{"formula": "InGaSeTe", "sg": "P42/mcm", "xc": "DFT (PBEsol)", "ΔE relative to the Ima2 configuration [meV per atom]": 1.645}